Calculated properties

IrSi (iridium monosilicide) (space group Pnma, No. 62), freestanding (001) thin film (t = 0.63 nm), 8 atomic layers, both faces Si-terminated and cut 0.89 Å above the next Ir layer | r2SCAN | density of states at the Fermi level: 0.349 states/(eV atom)
aqueous [SbF5(OH)]⁻ ion, octahedral, singlet | B3LYP-D4/C-PCM with no outer waters | highest harmonic wavenumber: 3744 cm-1
a-InGaZnO4 slab with 6.9 surface OH per nm², (dimethylamino)trimethylsilane adsorbed, 1.16 nm² cell | transition-state theory on rev-vdW-DF2//r²SCAN+rVV10 (remark: not checked against measurements; one patch of a glass that a learned potential made; the slab has a lower form) | Arrhenius activation energy of molecular desorption (250 °C): 0.79 eV | log10 of the rate constant of molecular desorption in s⁻¹ (150 °C): 9.8 | log10 of the rate constant of molecular desorption in s⁻¹ (250 °C): 11.7 | log10 of the rate constant of molecular desorption in s⁻¹ (350 °C): 12.9
E-phase TiNiSi, r2SCAN structure, axes b < a < c | HSE06 + Boltzmann transport with a constant mean free path (remark: the same calculation in r2SCAN missed its lab check) | ordinary weak-field Hall coefficient at 295 K (negative if electron-like) (field along a): -172 ×10⁻¹⁰ m³/C | ordinary weak-field Hall coefficient at 295 K (negative if electron-like) (field along b): 69.9 ×10⁻¹⁰ m³/C | ordinary weak-field Hall coefficient at 295 K (negative if electron-like) (field along c): 55.4 ×10⁻¹⁰ m³/C | ordinary weak-field Hall coefficient at 295 K (negative if electron-like) (averaged over directions): -15.5 ×10⁻¹⁰ m³/C
decomposition of surface-bound Si2H6 to surface-bound SiH3SiH2 and H on Mo(110) with 8.9 coadsorbed Cl atoms per nm², 1.12 nm² cell | optB88-vdW//rev-vdW-DF2 (remark: the same calculation in rev-vdW-DF2 missed its lab check on clean surfaces' barriers; the layer rearranges into a higher form than its reference, and a lower one may exist; an adsorbed state may be short-lived; the barrier may be far too high, as the top wasn't joined to the reactant; getting through the layer probably has a higher barrier; no saddle, as the path falls straight to the products) | energy of the proposed path's top above the separately adsorbed products: 0.64 eV
Hf0.5Zr0.5O2 in the polar orthorhombic Pca2_1 structure doped with Ge at 3.12% of cation sites and containing uncompensated O vacancies at 3.12% of O sites, stress-free, one quasi-random Zr16Hf15GeO62 cell | LDA (remark: not checked against measurements) | lattice constant a: 5.204 Å | lattice constant b: 4.990 Å | lattice constant c: 5.023 Å
atomic carbon overlayer on the rhodium (211) surface, 1.07 nm² cell | rev-vdW-DF2 (remark: the surface itself rearranges) | mean formation energy per adsorbate (5.6 per nm², against CH4(g) and H2(g)): 1.32 eV | mean formation energy per adsorbate (7.5 per nm², against CH4(g) and H2(g)): 1.40 eV | mean formation energy per adsorbate (9.4 per nm², against CH4(g) and H2(g)): 1.45 eV | mean formation energy per adsorbate (11.2 per nm², against CH4(g) and H2(g)): 1.55 eV | mean formation energy per adsorbate (13.1 per nm², against CH4(g) and H2(g)): 1.74 eV
non-crystalline In-Zn oxide of metal composition In:Zn = 5:1, O atom (bonded to 3 In and 1 Zn at 2.09 to 2.28 Å), defect-free, quenched sample 2 | r²SCAN with semicore states (remark: such values missed their lab check; a learned potential made the glass; the sign means little, as η is near 1) | quadrupole coupling C_Q of ¹⁷O: -1.83 MHz
transition state for conversion of RuOF4 and N2H4 into RuO(NH2NH)F3 and HF by homogeneous vapor-phase protonolysis, singlet path | ωB97X-D3(BJ) | H-F distance (forming bond): 1.16 Å | H-F Mayer bond order (forming bond): 0.49
amorphous In-Ga-Zn-O (In:Ga:Zn = 2:1:1), O atom (bonded to 2 In and 1 Ga; 3.66 Å from the defect) at an O vacancy holding one H (charge -1; as H on metal; the missing O was bonded to 2 In and 1 Ga; nearest metals In at 1.9 Å, Ga at 2.1 Å, In at 2.3 Å, Zn at 2.7 Å and Zn at 3.2 Å) | LAK on r²SCAN geometries (remark: such values missed their lab check; a learned potential made the glass; it may ionize in a larger cell; metals trap two of the electrons, and in HSE06 such forms are almost never as stable as charge +1) | quadrupole coupling C_Q of ¹⁷O: 5.43 MHz
amorphous SiO2 with 4.1 OH per nm², (cyclopentadienyl)tris(dimethylamido)hafnium adsorbed on a full inhibitor layer of 1,3-dimethylimidazol-2-ylidene (bound by IMe + H* → C5H9N2*; 0.7 per nm²), 1.45 nm² cell | rev-vdW-DF2//r²SCAN+rVV10 (remark: not checked against measurements; one patch of a glass that a learned potential made; the slab has a lower form) | molecular adsorption energy (negative if bound): -0.54 eV
Al7BN8 (space group Cm), Ta on B's site, an ordered alloy | DD-RSH-CAM (remark: a charge may not be stable; the carriers may be the host's own; a further charge may be stable) | lowest stable charge: -4 e
amorphous In-Zn oxide (In:Zn = 1:1), O atom (bonded to 1 In and 3 Zn at 1.98 to 2.10 Å), defect-free, quenched sample 3 | r²SCAN with semicore states (remark: such values missed their lab check; a learned potential made the glass; the sign means little, as η is near 1) | quadrupole coupling C_Q of ¹⁷O: 2.09 MHz
the gas-phase abstraction MoI4 + H → MoI3 + HI | ωB97M-V//ωB97X-D3(BJ) (remark: this method missed its lab check on activation energies; a lower saddle may exist) | activation enthalpy at 298 K (from separated reactants, quartet path): -68.2 kJ/mol
Cl/β-Si3N4(10-10) (1.5 adatoms per nm² on the initially bare surface), reaction Cl(g) → Cl(surface), 1.32 nm² cell | HSE06//r²SCAN+rVV10 (remark: not checked against measurements; a rebuilt layer, which a real surface needn't reach) | mean reaction energy (from zero up to this coverage): -4.32 eV
the transition state in the aqueous cleavage of the Ge-H bond of Ge(SiH3)3-H (a cluster model of SiGe) by OH⁻, 3 further explicit waters, etchant at 1 mol/L, direct path with no adduct; at this point: 2 Ge-O bonds form, Ge-H breaks and H transfer | B3LYP-D4/C-PCM | Ge-H distance (bond to the leaving group): 2.223 Å | magnitude of the imaginary frequency: 987 cm-1
ZrB2 (zirconium diboride) (space group P6/mmm, No. 191), W_i migration | r2SCAN | magnetic moment of W (in the lowest state): 0.0 μB | relaxation volume (in the lowest state): 32.7 Å³ | shortest W-B distance (in the lowest state): 2.01 Å
gaseous Si(SiCl3)⁻, triplet, anion of: (trichlorosilyl)silicon | B2GP-PLYP-D3(BJ)//ωB97X-D3(BJ) (remark: the singlet is spin-contaminated, so the true gap is probably about twice this) | electronic energy of the singlet relative to the triplet: 0.23 eV
calcium–lanthanum neutral-atom pair in isolation, lowest electronic state found, spin-unrestricted | scalar-relativistic r²SCAN (remark: spin-contaminated, so the true ground state's may differ) | net number of unpaired spins (0.4 Å apart): 1 | net number of unpaired spins (0.45 Å apart): 1 | net number of unpaired spins (2.4 Å apart): 3 | net number of unpaired spins (2.6 Å apart): 3 | net number of unpaired spins (2.8 Å apart): 3
amorphous Ga-Zn oxide (Ga:Zn = 1:2), O atom (bonded to 2 Ga; 3.83 Å from the defect) at an O vacancy holding two H (charge +2; as one H on metal and a hydroxyl; the missing O was bonded to 2 Ga and 1 Zn; nearest metals Ga at 1.8 Å, Ga at 1.9 Å, Zn at 2.3 Å, Zn at 2.7 Å and Zn at 3.6 Å) | HSE06 on r²SCAN geometries (remark: such values missed their lab check; a learned potential made the glass) | quadrupole coupling C_Q of ¹⁷O: -5.01 MHz
amorphous In-Ga oxide (In:Ga = 2:1), O atom (bonded to 2 In and 2 Ga; 3.53 Å from the defect) at interstitial H (charge +1; as a hydroxyl; nearest metals Ga at 2.5 Å, Ga at 2.6 Å, Ga at 2.6 Å, In at 2.8 Å and In at 2.9 Å) | r2SCAN (remark: such values missed their lab check; a learned potential made the glass) | quadrupole coupling C_Q of ¹⁷O: 2.45 MHz | field-gradient asymmetry η: 0.47
polar orthorhombic (Pca21) ZrO2 with Gd on 6.25% of the cation sites and compensating vacancies on 1.56% of the O sites, (001) film at -3% biaxial strain, one quasi-random Zr30Gd2O63 cell, uniform polarization reversal through the tetragonal structure | r2SCAN (remark: the same calculation in r2SCAN+rVV10 missed its lab check; real films switch at far lower fields) | intrinsic coercive field from the path's steepest slope (forward): 8.4 MV/cm | intrinsic coercive field from the path's steepest slope (backward): 5.6 MV/cm
alpha-Al2O3 (space group R-3c), P on O's site, net spin 1 μB at charge 0 and 0 μB at charge -1 | HISS (remark: such values missed their lab check) | emission width at 0 K (electron capture at charge 0): 0.75 eV | emission width at 0 K (hole capture at charge -1): 0.73 eV
atomic iodine adsorbed on Al3Sc(111) exposing both Al and Sc atoms | detailed balance with unit sticking on r²SCAN+rVV10//rev-vdW-DF2 (remark: the same calculation in rev-vdW-DF2 missed its lab check on binding energies) | log10 of the desorption rate constant in s⁻¹ (200 °C): -18.7 | log10 of the desorption rate constant in s⁻¹ (300 °C): -13.0 | log10 of the desorption rate constant in s⁻¹ (400 °C): -9.1
clean Si(001)-(2×1) surface, reaction PH3(g) → PH2* + H* (dissociative adsorption) at facing atoms of two dimer rows (bare Si and bare Si), 2.36 nm² cell | RPBE//r²SCAN+rVV10 (remark: not checked against measurements) | adsorption energy before reaction (negative if bound): -0.71 eV
HfCl4 adsorbed on fluorinated rutile TiO2(110), with 5.2 terminal F and 5.2 bridging F per nm², coverage 0.87 per nm², intact | r²SCAN+rVV10 (remark: the surface is metastable, as it has a lower form) | shortest bond from adsorbate Cl to surface Ti: 2.48 Å | shortest bond from adsorbate Hf to surface F: 2.19 Å | largest change in Hf-Cl bond length on adsorption: 0.318 Å
the gas-phase insertion WF6 + SiH2 → W(SiH2F)F5 | transition-state theory with Eckart tunneling on r²SCAN-D4//ωB97X-D3(BJ) (remark: the same calculation in ωB97M-V missed its lab check on rates; may be far slower at low pressure) | log10 of the rate constant in cm³ molecule⁻¹ s⁻¹ (100 °C, high-pressure limit): -12.3 | log10 of the rate constant in cm³ molecule⁻¹ s⁻¹ (200 °C, high-pressure limit): -12.3 | log10 of the rate constant in cm³ molecule⁻¹ s⁻¹ (300 °C, high-pressure limit): -12.3 | log10 of the rate constant in cm³ molecule⁻¹ s⁻¹ (400 °C, high-pressure limit): -12.2
SiHMe3 adsorbed on AlN(0001), with NH2 on three in four of the top Al atoms and NH3 on the rest, coverage 1.00 per nm², intact | ωB97M-V//r²SCAN+rVV10 (remark: not checked against measurements; the slab has an unscreened polarization field) | adsorption energy (negative if bound): -0.41 eV
non-crystalline In-Ga oxide of metal composition In:Ga = 1:1, O atom (bonded to 3 In and 1 Ga at 1.93 to 2.55 Å), defect-free, quenched sample 1 | HSE06 on r²SCAN geometries (remark: such values missed their lab check; a learned potential made the glass) | quadrupole coupling C_Q of ¹⁷O: 2.77 MHz
clean (0001) surface of ruthenium, reaction HfCpCl3 → C5H4Cl3Hf* + H* (by C-H scission; HfCpCl3 = trichloro(cyclopentadienyl)hafnium) at a full inhibitor layer of butanethiol (bound by BuSH → C4H9S* + ½ H2; 5.7 per nm²), less one molecule per cell,, 1.57 nm² cell, gas at 10 Pa | transition-state theory on r²SCAN+rVV10 (remark: not checked against measurements; an unconfirmed saddle; with estimated vibrations) | Arrhenius activation energy of the reaction from the adsorbed state (250 °C): 0.97 eV | log10 of the prefactor of the reaction from the adsorbed state in s⁻¹ (250 °C): 12.0 | log10 of the rate constant of the reaction from the adsorbed state in s⁻¹ (250 °C): 2.7 | log10 of the reverse rate constant in s⁻¹ (250 °C): 9.3 | log10 of the reaction probability per collision (250 °C): -10.5
Cu vacancy on Al/Cu-terminated D513 Cu2Al3(11-20), ideal cut | r²SCAN + transition-state theory with r²SCAN vibrations (remark: this method missed its lab check on pure metals' adatoms; this ideal face wouldn't be stable in equilibrium) | log10 of the defect's own diffusion coefficient in cm²/s at 300 °C (along [001]): -12.7 | log10 of the surface mass-transport diffusivity δD in cm³/s at 100 °C (along [001], stoichiometric crystal): -32.5 | log10 of the surface mass-transport diffusivity δD in cm³/s at 300 °C (along [001], stoichiometric crystal): -24.3 | log10 of the surface mass-transport diffusivity δD in cm³/s at 400 °C (along [001], stoichiometric crystal): -22.1
amorphous SiBCN network in which 8% of the atoms are hydrogen (simulation cell Si28B24N54C8H10), one CO2 molecule, at one cell's bottleneck, centred 2.43 Å from the nearest atom of the undisturbed glass, closest contact O to H 1.92 Å | transition-state theory on r²SCAN+rVV10 (remark: not checked against measurements; the glass is a bond-switching model; for the intact gas, which may also react with the glass; the gas reacts beyond the saddle; uncertain by an order of magnitude or more; a real film may be far more permeable) | log10 of the permeability in mol/(m s Pa) (that cell's, dilute gas, 200 °C): -21.3 | log10 of the permeability in mol/(m s Pa) (that cell's, dilute gas, 400 °C): -19.7